According to DFT-PBEsol, the (001) surface of La5Ga2 (C2/c) (4.3 Å film) has a nearest-neighbor distance averaged over all atoms of 3.034 angstrom, an extent of the slab's atomic coordinates along the surface normal of 3.800 angstrom and a shortest interatomic distance of 2.911 angstrom.